[PBEsol] Ta₂₃TiAl₆C₁₈ (#157): density of states within about 0.4 eV of the Fermi level = 0.293 states/eV per atom
[HSE06] Sr₂Au₅Al₅ (#47): density of states within about 0.4 eV of the Fermi level = 0.318 states/eV per atom
[r2SCAN+SOC] Zr₃SiC (#63), substitutional As impurity at the Si site (As_{Si}), 25% As doping: density of states within about 0.4 eV of the Fermi level = 0.518 states/eV per atom
[HISS] delta-Al₃Ni₂, substitutional Ga impurity at the Ni site (Ga_{Ni}), substitution level 1/12: density of states within about 0.4 eV of the Fermi level = 0.176 states/eV per atom
[r2SCAN] NbW₃Se₅Te₃ (#156), neutral W interstitial (Wᵢ), supercell size: 36 atoms: density of states within about 0.4 eV of the Fermi level = 0.161 states/eV per atom
[SOGGA11] CaNi₄Sb₂ (#136): density of states within about 0.4 eV of the Fermi level = 0.929 states/eV per atom
[BEEF-vdW] Rh3CuAl4 (Pmmm): density of states within about 0.4 eV of the Fermi level = 0.377 states/eV per atom
[MVS] K₂NbCl₆ (#164), neutral H interstitial (Hᵢ), supercell size: 27 atoms: density of states within about 0.4 eV of the Fermi level = 0.663 states/eV per atom
[PBEsol] Ga3AlN2As2 (P3m1): density of states within about 0.4 eV of the Fermi level = 0.130 states/eV per atom
[TPSS] Ti₄Ni₇Ge₆ (#229): density of states within about 0.4 eV of the Fermi level = 0.892 states/eV per atom
[r2SCAN+SOC] RhIn2 (I4/mcm), neutral In-on-Rh antisite, 24-atom cell: density of states within about 0.4 eV of the Fermi level = 0.463 states/eV per atom
[PBEsol] CoAlGe (#129): density of states within about 0.4 eV of the Fermi level = 0.474 states/eV per atom, spin polarisation near the Fermi level = 12.57 %, largest spin moment on one atom = 0.428 μB
[rev-vdW-DF2] Hf4Se7Te (P3m1), Cl substituting for Se (site 2 of 7), 14.3% Cl: density of states within about 0.4 eV of the Fermi level = 0.267 states/eV per atom
[PBEsol] Hf2MnCo3 (P63/mmc), Zr substituting for Hf, 1 in 12 (remark: not the ground state): density of states within about 0.4 eV of the Fermi level = 1.189 states/eV per atom, spin polarisation near the Fermi level = 1.24 %, net spin moment of the cell = 2.322 μB, largest spin moment on one atom = 0.569 μB
[vdW-DF3-opt1] W₂ReMo₂S₆Se₄ (#8): density of states within about 0.4 eV of the Fermi level = 0.365 states/eV per atom
[r2SCAN+SOC] Y₄Ag₃Zn (#123), substitutional Au impurity at the Zn site (Au_{Zn}), substitution level 1/4: density of states within about 0.4 eV of the Fermi level = 0.687 states/eV per atom
[MGGAC] Sc2AsSb (P4/mmm), Se substituting for As, 1 in 8: density of states within about 0.4 eV of the Fermi level = 0.157 states/eV per atom
[HSE06] BaTiPN (#129): density of states within about 0.4 eV of the Fermi level = 0.066 states/eV per atom
[optB88-vdW] NbCoAl5 (P4/mmm): density of states within about 0.4 eV of the Fermi level = 0.500 states/eV per atom
[r2SCAN] NbRuCoAl (P4mm), neutral Al-on-Nb antisite (next to 1 Al, 8 Co and 5 Nb), 48-atom cell (remark: not the ground state): density of states within about 0.4 eV of the Fermi level = 0.453 states/eV per atom, spin polarisation near the Fermi level = 38.23 %, net spin moment of the cell = 13.1 μB, largest spin moment on one atom = 1.642 μB
[HSE06] Ba2PdZn4Ge3 (C222), Al substituting for Zn (site 3 of 3), 1 in 12: density of states within about 0.4 eV of the Fermi level = 0.226 states/eV per atom
[HSE06] BaLa5Sb6 (C2/m), K substituting for La (site 3 of 3), 1 in 15: density of states within about 0.4 eV of the Fermi level = 0.507 states/eV per atom
[r2SCAN+D3(BJ)] Mg₃Y₃PtSi₂ (#189), neutral Y on the Mg site (Y_{Mg}), supercell size: 27 atoms: density of states within about 0.4 eV of the Fermi level = 0.335 states/eV per atom
[SOGGA] LaAu₅ (#191): density of states within about 0.4 eV of the Fermi level = 0.546 states/eV per atom